Simulation summary

A surface Mo atom (bonded to 2 O and 10 Mo, and to Si of the adsorbate; 1.1 Å below the adsorbate-free surface's top heavy atom) beside intact adsorbed Si2H6 on half-monolayer (2×1) phase of O in triply coordinated sites on Mo(110) (areal coverage of 0.89 per square nanometer) was studied in RPBE ΔSCF on r2SCAN+rVV10 geometries (remark: its lab check passed, but had no case like this; partly dissociated, with a bond stretched by over 18%), where its Mo 3d5/2 core-level binding energy (CLBE, Fermi-level reference, aligned to one measured peak) equals 228.19 eV and its XPS chemical shift of Mo 3d5/2 from the substrate component equals 0.30 eV.